{"compound": "α-cristobalite SiO2(101) surface with 4.9 single silanol groups per nm²", "system": "surface O atom (bonded to H and Si, and to Al of the adsorbate; 0.3 Å below the adsorbate-free surface's top heavy atom) beside intact adsorbed AlH3(NEtMe2), coverage = 0.61/nm2", "method": "PBEsol ΔSCF on r2SCAN+rVV10 geometries", "remark": "its lab check passed, but had no case like this", "O 1s XPS binding energy referred to the vacuum level of the surface before adsorption and calibrated to a single measured peak [eV]": 538.82, "ΔBE(O 1s) vs. the substrate peak [eV]": 0.88}
{"compound": "Ti5Si3", "space_group": "P63/mcm", "system": "antisite disorder, long-range order parameter 0.76, where 1 is ordered and 0 random", "method": "PBEsol", "root-mean-square displacement of atoms from their ideal lattice positions [Å]": 0.34, "largest principal strain against the perfect crystal at equal volume (in any cell, uncertain by up to 2 points) [%]": 1.7}